1. La5Nd2O10 [P63/mmc]: r2SCAN meta-GGA (remark: 4f moments left out; the magnetic order is undecided) net moment 0.06 μB per atom
2. cubic ThRh₃ [Pm3̄m, #221]: r2SCAN meta-GGA net moment 0.00 μB per atom